Calculated properties

formula; symmetry; case; method; formation enthalpy [eV atom⁻¹]; expt.
Na2RuO3; No. 12; -; r²SCAN+rVV10; -1.6; -
K2TcCl6; Fm-3m; -; r²SCAN+rVV10; -1.7; -
KAlS2; No. 122; -; PBE; -1.3; -
ZrOs2Si2; No. 57; -; r2SCAN; -0.6; -
TiTa4C5; No. 12; -; r²SCAN+rVV10; -0.8; -
CaGeIrO5; No. 15; -; r2SCAN; -1.9; -
SiBO3F; R3; -; r2SCAN; -2.9; -
PtAu2I2Cl2; No. 2; -; r²SCAN+rVV10; -0.2; -
hcp Co; P63/mmc; -; r2SCAN; 0.0; Co (face-centered cubic, Fm-3m): formation enthalpy = 0.11 kcal/mol, or 0.00477 eV/atom (298 K, relative to hexagonal Co)
Ge2RuI6; C2/m; -; r²SCAN+rVV10; -0.2; -
URh2Sn; No. 139; -; r2SCAN; -0.6; -
TiReP; Pnma; no spin; r2SCAN; -0.8; -
NaMg4As3; No. 166; -; r2SCAN; -0.8; -
Lu3H3Te2Se; No. 156; -; vdW-DF-cx; -1.2; -
Fe2SbF3; No. 5; -; r²SCAN+U; -1.6; -
La8Ni2Sb5; No. 1; no spin; r2SCAN; -1.1; -